Calculated properties

Crystal, System, Theory, Remark, Result
reaction HCOOH* → HCO* + OH* on Ir(211) precovered with 1.6 (EtCp) per nm², 1.82 nm² of surface per periodic cell, harmonic transition-state theory on RPBE//rev-vdW-DF2, -, "log10 of the forward rate constant in s⁻¹ (200 °C) 3.5; log10 of the forward rate constant in s⁻¹ (300 °C) 5.0; log10 of the forward rate constant in s⁻¹ (400 °C) 6.1; log10 of the backward rate constant in s⁻¹ (300 °C, per site at unit coverages) -1.7"
elementary step CH3OH* → CH3O* + H* on CO-covered Mo(110) with 12.5 preadsorbed CO per nm², 1.12 nm² of surface per periodic cell, harmonic transition-state theory on RPBE//rev-vdW-DF2, "the reactant is unbound in this method, so this means little", log10 of the forward rate constant in s⁻¹ (200 °C) 6.3; log10 of the forward rate constant in s⁻¹ (300 °C) 7.4; log10 of the forward rate constant in s⁻¹ (400 °C) 8.2
reaction Rh(EtCp)(chd)* → Rh(cyclo[C(CHCH3)CHCHCHCH])(chd)* + H* on Rh(111) precovered with 7.6 O per nm², "1.57 nm² cell, chd: 1,3-cyclohexadiene", harmonic transition-state theory on rev-vdW-DF2, "this method missed its lab check on clean surfaces' barriers; the layer rearranges into a lower form than its reference; includes a transfer of charge that depends on the cell, and is probably overstated; the layer has a lower arrangement that the search missed; the barrier may be too high, as the path starts above the reactants' lowest state; counts from the reactant's rearranged layer; the top may be too high, as its layer is in a higher form than the reactant's; the search may have missed a lower arrangement of the layer; may be too fast, as any rise to the separated fragments isn't counted", log10 of the forward rate constant in s⁻¹ (200 °C) 6.4; log10 of the forward rate constant in s⁻¹ (300 °C) 7.3; log10 of the forward rate constant in s⁻¹ (400 °C) 8.0